DFT results

reaction TaF5(g) + 13/2 SiH2I2(g) → TaSi2(s) + 5/4 SiF4(g) + 13/4 SiI4(g) + 13/2 H2(g)
functional: optB88-vdW//rev-vdW-DF2
remark: this method missed its lab check, putting depositions too far uphill
ΔEel for the reaction: -2.37 eV
reaction free energy ΔG(T = 200 °C, pi = 1 bar for each gas): -3.50 eV
reaction free energy ΔG(T = 300 °C, pi = 1 bar for each gas): -3.70 eV
reaction free energy ΔG(T = 400 °C, pi = 1 bar for each gas): -3.91 eV

the reaction IrH(PF3)4(g) + 23/2 H2(g) → Ir(s) + 4 PH3(g) + 12 HF(g)
functional: rev-vdW-DF2
remark: this method missed its lab check, putting depositions too far uphill
ΔEel for the reaction: 7.60 eV
reaction free energy ΔG(T = 200 °C, pi = 1 bar for each gas): 4.73 eV
reaction free energy ΔG(T = 300 °C, pi = 1 bar for each gas): 3.98 eV
reaction free energy ΔG(T = 400 °C, pi = 1 bar for each gas): 3.25 eV

the reaction Mo(C6H6)2(g) + 3 NH3(g) → Mo(s) + 9/2 C2H4(g) + 3 HCN(g)
functional: rev-vdW-DF2
remark: this method missed its lab check, putting depositions too far uphill
ΔEel for the reaction: 6.01 eV
reaction free energy ΔG(T = 200 °C, pi = 1 bar for each gas): 2.38 eV
reaction free energy ΔG(T = 300 °C, pi = 1 bar for each gas): 1.71 eV
reaction free energy ΔG(T = 400 °C, pi = 1 bar for each gas): 1.05 eV

reaction Ru(C6H6)(chd)(g) + 31/2 O2(g) → Ru(s) + 12 CO2(g) + 7 H2O(g), chd: 1,3-cyclohexadiene
functional: optB88-vdW//rev-vdW-DF2
remark: this method missed its lab check, putting depositions too far uphill
ΔEel for the reaction: -65.20 eV
reaction free energy ΔG(T = 200 °C, pi = 1 bar for each gas): -66.28 eV
reaction free energy ΔG(T = 300 °C, pi = 1 bar for each gas): -66.60 eV
reaction free energy ΔG(T = 400 °C, pi = 1 bar for each gas): -66.92 eV

reaction Ru(dmbd)(CO)3(g) + 6 Al(CH3)3(g) → RuAl6(s) + dmbd(g) + 3 CO(g) + 18 CH3(g), dmbd: 2,3-dimethylbutadiene
functional: RPBE//rev-vdW-DF2
remark: this method missed its lab check, putting depositions too far uphill
ΔEel for the reaction: 30.32 eV
reaction free energy ΔG(T = 200 °C, pi = 1 bar for each gas): 19.09 eV
reaction free energy ΔG(T = 300 °C, pi = 1 bar for each gas): 17.10 eV
reaction free energy ΔG(T = 400 °C, pi = 1 bar for each gas): 15.14 eV

reaction 1/3 [CuI]3(g) → Cu(s) + 1/2 I2(g)
functional: optB88-vdW//rev-vdW-DF2
remark: this method missed its lab check, putting depositions too far uphill
ΔEel for the reaction: 0.14 eV
reaction free energy ΔG(T = 200 °C, pi = 1 bar for each gas): 0.12 eV
reaction free energy ΔG(T = 300 °C, pi = 1 bar for each gas): 0.12 eV
reaction free energy ΔG(T = 400 °C, pi = 1 bar for each gas): 0.12 eV

the reaction Pt(CH3)2(cod)(g) + 1/2 Si2Cl6(g) → PtSi(s) + CH2CHCCH(g) + 1/2 C2H4(g) + 3/2 C2H2(g) + 2 CH3(g) + 3 HCl(g), cod: 1,5-cyclooctadiene
functional: RPBE//rev-vdW-DF2
remark: this method missed its lab check, putting depositions too far uphill
ΔEel for the reaction: 9.35 eV
reaction free energy ΔG(T = 200 °C, pi = 1 bar for each gas): 3.38 eV
reaction free energy ΔG(T = 300 °C, pi = 1 bar for each gas): 2.31 eV
reaction free energy ΔG(T = 400 °C, pi = 1 bar for each gas): 1.25 eV

reaction TiCpCl3(g) + 12 Al(CH3)2Cl(g) + 5 H2(g) → Al3Ti(s) + 6 Al(CH3)Cl2(g) + 3 AlCl(g) + 23 CH3(g)
functional: optB88-vdW//rev-vdW-DF2
remark: this method missed its lab check, putting depositions too far uphill
ΔEel for the reaction: 43.74 eV
reaction free energy ΔG(T = 200 °C, pi = 1 bar for each gas): 32.78 eV
reaction free energy ΔG(T = 300 °C, pi = 1 bar for each gas): 30.79 eV
reaction free energy ΔG(T = 400 °C, pi = 1 bar for each gas): 28.83 eV